compound; symmetry; method; result
Ag7Te3Se; Cm; r²SCAN+rVV10; density of states at the Fermi energy including spin-orbit interaction 0.36 per eV per atom
rhombohedral Eu2AsBr; R-3m, rhombohedral; r²SCAN+rVV10; net spin moment 3.50 μB/atom
triclinic sodium lithium manganese bromide (Na2LiMnBr6); P1, triclinic; r²SCAN+U+rVV10; "density of states effective mass for electrons 6.2 m_0; effective conduction band density of states (300 K) 3.9e+20 per cm³; energy of the next same-spin conduction band above the lowest conduction band 4.93 eV; energy offset to the CBM of the other spin channel 2.96 eV; hole effective mass 2.5 m_0; effective hole mass for density of states calculations 2.0 m_0"
cubic Cu7Zn intermetallic; Fm-3m, cubic; r2SCAN; "mean net atomic charge of Cu from Bader analysis -0.03 e; mean net atomic charge of Zn from Bader analysis 0.23 e"